1. Th2NAsO [#156], biaxially strained by +0.5% in the (0001) plane: PET-MAD-S 1.6 (machine-learned potential) strain energy 0.628 meV atom⁻¹, average in-plane stress (σxx + σyy)/2 (tensile > 0) 1.008 GPa
2. calcite-type MgCO3, -1.5% axial strain in the [1-100] direction: DFT (PBEsol) strain energy 1.515 meV atom⁻¹, uniaxial stress (tension positive) -3.224 GPa
3. wurtzite GaAs [#186], biaxially strained by -3% in the (11-20) plane: DFT (PBEsol) strain energy 19.67 meV atom⁻¹, average in-plane stress (σxx + σyy)/2 (tensile > 0) -4.544 GPa
4. BaMgS2O8 [#148], biaxially strained by +1.2% in the (10-10) plane: SevenNet-0+D3(BJ) (machine-learned potential) strain energy 1.157 meV atom⁻¹, average in-plane stress (σxx + σyy)/2 (tensile > 0) 1.182 GPa
5. Ga4P2AsSb [#156], -1% axial strain in the [1-100] direction: r2SCAN meta-GGA strain energy 0.746 meV atom⁻¹, uniaxial stress (tension positive) -1.151 GPa
6. MgZnSe2 [#160], biaxially strained by -1.5% in the (0001) plane: DFT (PBEsol) strain energy 3.697 meV atom⁻¹, average in-plane stress (σxx + σyy)/2 (tensile > 0) -1.594 GPa
7. Y2AlInO6 [#8], -3% biaxial strain parallel to (100), zero out-of-plane strain: r2SCAN+rVV10 strain energy 31.18 meV atom⁻¹, average in-plane stress (σxx + σyy)/2 (tensile > 0) -14.04 GPa
8. SiGe3 [#160], biaxially strained by +1.5% in the (0001) plane: Tersoff (force field) strain energy 5.760 meV atom⁻¹, average in-plane stress (σxx + σyy)/2 (tensile > 0) 2.740 GPa
9. Cu2HgSnSe2Te2 [#42], +1% axial strain in the [010] direction: HSE06 hybrid DFT strain energy 0.493 meV atom⁻¹, uniaxial stress (tension positive) 0.572 GPa
10. AlSiCN [#156], biaxially strained by -2.4% in the (0001) plane: r2SCAN meta-GGA strain energy 22.09 meV atom⁻¹, average in-plane stress (σxx + σyy)/2 (tensile > 0) -14.81 GPa
11. AgGa3As2Se2 [#115], biaxially strained by +1.2% in the (110) plane: DFT-LDA strain energy 1.696 meV atom⁻¹, average in-plane stress (σxx + σyy)/2 (tensile > 0) 1.003 GPa
12. GeSi7 [#8], biaxially strained by -2.4% in the (001) plane: DFT-LDA strain energy 14.40 meV atom⁻¹, average in-plane stress (σxx + σyy)/2 (tensile > 0) -4.979 GPa
13. Mg2BeHgZn2Te6 [#5], +6.75% shear deformation between [100] and [010]: DFT (PBEsol) strain energy 9.420 meV atom⁻¹, shear stress 1.526 GPa
14. MgTe [#166], biaxially strained by -0.5% in the (0001) plane: DFT-LDA strain energy 0.414 meV atom⁻¹, average in-plane stress (σxx + σyy)/2 (tensile > 0) -0.425 GPa
15. wurtzite InSb, +1.5% shear deformation between [0001] and [1-100]: r2SCAN meta-GGA strain energy 0.411 meV atom⁻¹, shear stress 0.253 GPa
16. AgCuAl2Te4 [#82], biaxially strained by +1% in the (100) plane: DFT (PBEsol) strain energy 1.073 meV atom⁻¹, average in-plane stress (σxx + σyy)/2 (tensile > 0) 0.603 GPa
17. Pd2Cl5F3 [#8], biaxially strained by -2.4% in the (001) plane: r2SCAN meta-GGA strain energy 5.359 meV atom⁻¹, average in-plane stress (σxx + σyy)/2 (tensile > 0) -1.899 GPa
18. layered LiCoO2 [R-3m], +3.6% uniaxial strain along [1-100], other dimensions held: r2SCAN meta-GGA strain energy 12.27 meV atom⁻¹, uniaxial stress (tension positive) 13.44 GPa
19. scheelite-type BaMoO4, biaxially strained by +1.5% in the (001) plane: DFT (PBEsol) strain energy 2.319 meV atom⁻¹, average in-plane stress (σxx + σyy)/2 (tensile > 0) 1.480 GPa
20. KAlSiO4 [I-4], +1.2% biaxial strain in the (110) plane: DFT (PBEsol) strain energy 1.402 meV atom⁻¹, average in-plane stress (σxx + σyy)/2 (tensile > 0) 1.212 GPa
21. B2AsN [#115], biaxially strained by +1.5% in the (001) plane: rev-vdW-DF2 strain energy 5.683 meV atom⁻¹, average in-plane stress (σxx + σyy)/2 (tensile > 0) 6.036 GPa
22. Zn3SSe2 [I-4m2], +1.6% biaxial strain in the (001) plane: PET-MAD-S 1.6+D3(BJ) (machine-learned potential) strain energy 2.776 meV atom⁻¹, average in-plane stress (σxx + σyy)/2 (tensile > 0) 1.289 GPa
23. TiSn3S3Se5 [#156], +0.8% axial strain in the [1-100] direction: PET-MAD-S 1.6+D3(BJ) (machine-learned potential) strain energy 0.480 meV atom⁻¹, uniaxial stress (tension positive) 0.834 GPa
24. BaCu2HfS4 [I222], +2.4% uniaxial strain along [100], other dimensions held: AM05 strain energy 3.408 meV atom⁻¹, uniaxial stress (tension positive) 1.947 GPa
25. MoGeO2 [#166], -1% axial strain in the [11-20] direction: SevenNet-0 (machine-learned potential) strain energy 0.175 meV atom⁻¹, uniaxial stress (tension positive) -0.437 GPa
26. ZrTiSe4 [#10], biaxially strained by +1.5% in the (100) plane: HSE06+D3(BJ) strain energy 4.663 meV atom⁻¹, average in-plane stress (σxx + σyy)/2 (tensile > 0) 2.216 GPa
27. Ga4Te3Se [#6], +4.5% shear deformation between [100] and [010]: r2SCAN+D3(BJ) strain energy 5.844 meV atom⁻¹, shear stress 1.432 GPa
28. B2PSb [#160], +2% axial strain in the [11-20] direction: DFT (PBEsol) strain energy 4.525 meV atom⁻¹, uniaxial stress (tension positive) 4.734 GPa
29. NiAs-type SnCu, biaxially strained by +2% in the (0001) plane: DFT (PBEsol) (remark: doubtful) strain energy 8.161 meV atom⁻¹
30. Rb3CuI2 [#71], biaxially strained by +0.5% in the (001) plane: r2SCAN+D3(BJ)-ATM strain energy 0.138 meV atom⁻¹, average in-plane stress (σxx + σyy)/2 (tensile > 0) 0.093 GPa
31. C [#166], +3.6% strain along the [0001] axis, no transverse cell relaxation: rVV10 strain energy 0.997 meV atom⁻¹, uniaxial stress (tension positive) 1.400 GPa
32. Na3Ag3Sb2 [#166], +2% strain along the [0001] axis, no transverse cell relaxation: DFT (PBEsol) strain energy 1.445 meV atom⁻¹, uniaxial stress (tension positive) 0.897 GPa